Relaxed structures from a DFT study of the (30-32)[1-210] symmetric tilt grain boundary in hcp Hf

They can include metastable forms and reference structures, such as a clean host or a free molecule. Learned potentials proposed many of the starting structures, and made any amorphous part.

One form of the boundary (Hf64), relaxed in r2SCAN:
64
Lattice="3.1985 0 0 0 16.1213 0 0 0 28.3348" pbc="T T T"
Hf 1.599 2.076 0.65
Hf 0 15.493 0.68
Hf 1.599 5.046 1.223
Hf 0 7.716 1.187
Hf 0 10.748 2.153
Hf 1.599 13.434 2.291
Hf 0 3.015 3.221
Hf 1.599 0.345 3.257
Hf 0 5.985 3.794
Hf 1.599 8.689 3.764
Hf 1.599 11.674 4.815
Hf 0 14.347 4.906
Hf 1.599 4.001 5.796
Hf 0 1.307 5.886
Hf 1.599 6.988 6.263
Hf 0 9.583 6.44
Hf 1.599 15.094 7.433
Hf 0 12.443 7.537
Hf 1.599 2.464 8.415
Hf 0 5.368 8.493
Hf 1.599 8.198 8.828
Hf 0 0.138 9.784
Hf 1.599 13.429 10.119
Hf 0 10.525 10.197
Hf 1.599 4.383 11.074
Hf 0 7.034 11.179
Hf 1.599 1.522 12.172
Hf 0 15.048 12.349
Hf 1.599 9.368 12.726
Hf 0 12.062 12.815
Hf 1.599 6.287 13.705
Hf 0 3.613 13.796
Hf 0 0.628 14.847
Hf 1.599 14.046 14.818
Hf 0 8.406 15.355
Hf 1.599 11.075 15.39
Hf 0 5.374 16.32
Hf 1.599 2.687 16.459
Hf 0 13.107 17.389
Hf 1.599 15.776 17.424
Hf 1.599 7.432 17.932
Hf 0 10.136 17.961
Hf 1.599 4.448 18.983
Hf 0 1.774 19.074
Hf 1.599 12.12 19.964
Hf 0 14.814 20.053
Hf 1.599 9.134 20.43
Hf 0 6.538 20.607
Hf 1.599 1.027 21.6
Hf 0 3.678 21.705
Hf 1.599 13.657 22.582
Hf 0 10.753 22.66
Hf 1.599 7.923 22.995
Hf 0 15.984 23.951
Hf 1.599 2.692 24.286
Hf 0 5.597 24.364
Hf 1.599 11.738 25.242
Hf 0 9.088 25.346
Hf 1.599 14.599 26.339
Hf 0 1.073 26.516
Hf 1.599 6.754 26.893
Hf 0 4.06 26.982
Hf 1.599 9.835 27.873
Hf 0 12.508 27.964

One form of the boundary (Hf64), relaxed in r2SCAN:
64
Lattice="3.1985 0 0 0 16.1213 0 0 0 28.3348" pbc="T T T"
Hf 1.599 0.345 0.838
Hf 0 3.015 0.802
Hf 1.599 8.689 1.346
Hf 0 5.985 1.375
Hf 1.599 11.674 2.396
Hf 0 14.347 2.487
Hf 1.599 4.001 3.378
Hf 0 1.307 3.467
Hf 1.599 6.988 3.844
Hf 0 9.583 4.021
Hf 1.599 15.094 5.014
Hf 0 12.443 5.118
Hf 1.599 2.464 5.996
Hf 0 5.368 6.074
Hf 1.599 8.198 6.409
Hf 0 0.138 7.365
Hf 1.599 13.429 7.7
Hf 0 10.525 7.778
Hf 1.599 4.383 8.656
Hf 0 7.034 8.76
Hf 1.599 1.523 9.753
Hf 0 15.048 9.93
Hf 1.599 9.368 10.307
Hf 0 12.062 10.396
Hf 1.599 6.287 11.287
Hf 0 3.613 11.378
Hf 0 0.628 12.428
Hf 1.599 14.046 12.399
Hf 0 8.405 12.936
Hf 1.599 11.075 12.972
Hf 0 5.374 13.902
Hf 1.599 2.687 14.04
Hf 0 13.107 14.97
Hf 1.599 15.776 15.006
Hf 1.599 7.432 15.513
Hf 0 10.136 15.542
Hf 1.599 4.448 16.564
Hf 0 1.774 16.655
Hf 1.599 12.12 17.545
Hf 0 14.814 17.635
Hf 1.599 9.134 18.011
Hf 0 6.538 18.188
Hf 1.599 1.027 19.181
Hf 0 3.678 19.286
Hf 0 10.753 20.241
Hf 1.599 13.657 20.163
Hf 1.599 7.923 20.576
Hf 0 15.984 21.532
Hf 1.599 2.692 21.867
Hf 0 5.597 21.945
Hf 1.599 11.739 22.823
Hf 0 9.088 22.928
Hf 1.599 14.599 23.92
Hf 0 1.073 24.097
Hf 1.599 6.754 24.474
Hf 0 4.06 24.564
Hf 1.599 9.835 25.454
Hf 0 12.508 25.545
Hf 1.599 2.076 26.566
Hf 0 15.493 26.596
Hf 1.599 5.046 27.139
Hf 0 7.716 27.103
Hf 0 10.748 28.069
Hf 1.599 13.434 28.207

One form of the boundary (Hf60), relaxed in r2SCAN:
60
Lattice="3.1985 0 0 0 16.1213 0 0 0 26.1891" pbc="T T T"
Hf 2.584 12.475 0.097
Hf 0.964 15.124 0.094
Hf 2.561 4.586 0.697
Hf 0.942 1.921 0.797
Hf 2.577 7.659 1.659
Hf 1.02 10.408 1.744
Hf 1.005 13.461 2.714
Hf 2.559 16.046 2.866
Hf 0.923 5.505 3.138
Hf 2.468 2.806 3.357
Hf 1.034 8.667 4.195
Hf 2.749 11.384 4.242
Hf 0.8 0.845 5.668
Hf 0.8 3.964 5.668
Hf 2.399 6.515 5.668
Hf 2.399 14.208 5.668
Hf 0.565 8.667 7.141
Hf 2.049 11.384 7.094
Hf 2.329 2.806 7.979
Hf 0.676 5.505 8.198
Hf 2.238 16.046 8.47
Hf 0.594 13.461 8.622
Hf 0.579 10.408 9.593
Hf 2.221 7.659 9.677
Hf 0.657 1.921 10.539
Hf 2.237 4.586 10.639
Hf 2.214 12.475 11.239
Hf 0.635 15.124 11.243
Hf 2.209 9.423 12.177
Hf 0.61 6.698 12.254
Hf 2.234 0.997 13.188
Hf 0.615 3.646 13.192
Hf 0.638 11.535 13.792
Hf 2.257 14.201 13.891
Hf 2.179 5.714 14.838
Hf 0.622 8.462 14.754
Hf 2.194 2.66 15.808
Hf 0.639 0.076 15.96
Hf 2.275 10.616 16.232
Hf 0.73 13.315 16.452
Hf 0.45 4.737 17.336
Hf 2.164 7.454 17.29
Hf 0.8 1.914 18.763
Hf 0.8 9.607 18.763
Hf 2.399 12.157 18.763
Hf 2.399 15.277 18.763
Hf 1.15 4.737 20.189
Hf 2.633 7.454 20.236
Hf 0.869 13.315 21.074
Hf 2.523 10.616 21.293
Hf 0.96 0.076 21.565
Hf 2.604 2.66 21.717
Hf 2.619 5.714 22.687
Hf 0.978 8.462 22.771
Hf 2.541 14.201 23.634
Hf 0.962 11.535 23.734
Hf 2.563 0.997 24.337
Hf 0.984 3.646 24.334
Hf 0.989 6.698 25.272
Hf 2.588 9.423 25.348

One form of the boundary (Hf68), relaxed in r2SCAN:
68
Lattice="3.1985 0 0 0 16.1213 0 0 0 30.0092" pbc="T T T"
Hf 0.8 15.368 0.61
Hf 2.399 1.964 0.663
Hf 2.399 4.922 1.65
Hf 0.8 7.64 1.657
Hf 0.8 10.623 2.377
Hf 2.399 13.305 2.351
Hf 2.399 0.186 3.177
Hf 0.8 2.913 3.336
Hf 2.399 8.566 4.169
Hf 0.8 5.858 4.278
Hf 2.399 11.604 4.97
Hf 0.8 14.274 4.981
Hf 0.8 1.105 5.652
Hf 2.399 3.864 6.269
Hf 0.8 9.54 6.654
Hf 2.399 6.828 6.926
Hf 0.8 12.684 7.564
Hf 2.399 15.369 7.711
Hf 0.8 1.967 8.28
Hf 0.8 4.977 8.927
Hf 2.399 10.551 9.047
Hf 0.8 8.002 9.402
Hf 2.399 13.274 10.304
Hf 0.8 15.993 10.468
Hf 2.399 2.71 10.676
Hf 0.8 10.57 11.572
Hf 2.399 7.699 12.141
Hf 0.8 4.835 12.172
Hf 2.399 15.035 12.988
Hf 0.8 1.596 13.118
Hf 2.399 12.104 13.958
Hf 0.8 9.441 14.17
Hf 2.399 3.784 14.736
Hf 0.8 6.473 14.764
Hf 2.399 0.754 15.614
Hf 0.8 14.158 15.668
Hf 2.399 8.481 16.661
Hf 0.8 11.2 16.654
Hf 0.8 2.816 17.356
Hf 2.399 5.498 17.381
Hf 0.8 15.935 18.182
Hf 2.399 13.208 18.341
Hf 0.8 7.555 19.174
Hf 2.399 10.263 19.283
Hf 2.399 1.847 19.986
Hf 0.8 4.517 19.975
Hf 2.399 15.016 20.657
Hf 0.8 12.257 21.274
Hf 2.399 6.582 21.658
Hf 0.8 9.293 21.931
Hf 2.399 3.438 22.569
Hf 0.8 0.753 22.716
Hf 2.399 14.154 23.284
Hf 2.399 11.144 23.932
Hf 0.8 5.571 24.051
Hf 2.399 8.119 24.407
Hf 0.8 2.847 25.309
Hf 2.399 0.129 25.473
Hf 0.8 13.411 25.681
Hf 2.399 5.551 26.577
Hf 0.8 8.422 27.145
Hf 2.399 11.286 27.177
Hf 0.8 1.086 27.992
Hf 2.399 14.526 28.123
Hf 0.8 4.017 28.962
Hf 2.399 6.68 29.174
Hf 0.8 12.338 29.741
Hf 2.399 9.648 29.768

The cleaved cell (Hf64, net moment 2.1 μB), relaxed in r2SCAN:
64
Lattice="3.1985 0 0 0 16.1213 0 0 0 41.3348" pbc="T T F"
Hf 3.176 15.204 7.047
Hf 1.577 1.593 7.077
Hf 1.577 9.567 7.67
Hf 3.176 12.187 7.746
Hf 1.577 6.457 8.49
Hf 3.176 3.709 8.64
Hf 1.577 14.271 9.532
Hf 3.176 0.75 9.639
Hf 3.176 8.603 10.082
Hf 1.577 11.275 10.218
Hf 3.176 5.563 10.998
Hf 1.577 2.849 11.213
Hf 3.176 13.295 12.212
Hf 1.577 15.915 12.249
Hf 1.577 7.604 12.617
Hf 3.176 10.323 12.745
Hf 1.577 4.625 13.699
Hf 3.176 1.951 13.795
Hf 1.577 12.27 14.742
Hf 3.176 14.999 15.088
Hf 3.176 6.725 15.209
Hf 1.577 9.274 15.169
Hf 1.577 1.444 16.293
Hf 3.176 4.065 16.521
Hf 3.176 10.69 17.446
Hf 1.577 13.558 17.441
Hf 1.577 7.889 17.681
Hf 3.176 16.005 18.373
Hf 1.577 2.854 18.982
Hf 3.176 5.672 19.199
Hf 3.176 8.867 20.101
Hf 1.577 11.468 20.081
Hf 1.577 14.518 20.787
Hf 3.176 1.028 21.072
Hf 3.176 3.986 21.723
Hf 1.577 6.678 21.766
Hf 1.577 9.753 22.681
Hf 3.176 12.421 22.663
Hf 3.176 15.364 23.533
Hf 1.577 1.961 23.563
Hf 1.577 4.96 24.304
Hf 3.176 7.674 24.381
Hf 3.176 10.67 25.301
Hf 1.577 13.346 25.316
Hf 1.577 0.205 26.12
Hf 3.176 2.923 26.11
Hf 3.176 5.92 26.9
Hf 1.577 8.649 27.025
Hf 3.176 14.287 27.915
Hf 1.577 11.575 27.985
Hf 3.176 1.187 28.667
Hf 1.577 3.887 28.665
Hf 1.577 6.843 29.412
Hf 3.176 9.545 29.935
Hf 1.577 15.359 30.519
Hf 3.176 12.648 30.6
Hf 1.577 2.229 31.193
Hf 3.176 4.995 31.453
Hf 1.577 7.57 32.218
Hf 1.577 10.69 32.28
Hf 3.176 0.354 32.991
Hf 1.577 13.73 33.013
Hf 1.577 3.595 33.715
Hf 3.176 6.066 34.288

The cleaved cell (Hf64, net moment 1.4 μB), relaxed in r2SCAN:
64
Lattice="3.1985 0 0 0 16.1213 0 0 0 41.3348" pbc="T T F"
Hf 0.002 15.99 6.874
Hf 0.002 10.444 7.587
Hf 1.602 13.22 7.58
Hf 0.002 7.238 8.345
Hf 1.602 4.566 8.392
Hf 1.602 1.495 9.153
Hf 0.002 15.024 9.496
Hf 1.602 9.402 9.992
Hf 0.002 12.057 10.106
Hf 1.602 6.341 10.847
Hf 0.002 3.64 10.885
Hf 0.002 0.668 11.919
Hf 1.602 14.069 12.049
Hf 0.002 8.39 12.609
Hf 1.602 11.08 12.671
Hf 0.002 5.382 13.481
Hf 1.602 2.7 13.591
Hf 0.002 13.126 14.593
Hf 1.602 15.812 14.585
Hf 1.602 7.423 15.15
Hf 0.002 10.14 15.208
Hf 0.002 1.794 16.238
Hf 1.602 4.455 16.156
Hf 1.602 12.135 17.175
Hf 0.002 14.834 17.232
Hf 1.602 9.14 17.65
Hf 0.002 6.539 17.816
Hf 1.602 1.04 18.772
Hf 0.002 3.678 18.876
Hf 1.602 13.671 19.777
Hf 0.002 10.765 19.871
Hf 1.602 7.933 20.207
Hf 0.002 15.994 21.128
Hf 1.602 2.704 21.464
Hf 0.002 5.61 21.558
Hf 1.602 11.738 22.459
Hf 0.002 9.1 22.562
Hf 1.602 14.6 23.519
Hf 0.002 1.08 23.685
Hf 1.602 6.773 24.103
Hf 0.002 4.075 24.16
Hf 1.602 9.855 25.096
Hf 0.002 12.516 25.179
Hf 1.602 2.079 26.127
Hf 0.002 15.483 26.185
Hf 1.602 5.065 26.741
Hf 0.002 7.751 26.75
Hf 0.002 10.761 27.744
Hf 1.602 13.442 27.854
Hf 1.602 0.329 28.726
Hf 0.002 3.02 28.664
Hf 0.002 6.008 29.285
Hf 1.602 8.729 29.416
Hf 1.602 11.701 30.45
Hf 0.002 14.402 30.488
Hf 1.602 3.996 31.229
Hf 0.002 1.342 31.343
Hf 1.602 6.964 31.839
Hf 0.002 9.555 32.182
Hf 0.002 12.627 32.943
Hf 1.602 15.299 32.99
Hf 1.602 2.384 33.748
Hf 0.002 5.159 33.755
Hf 1.602 7.93 34.461
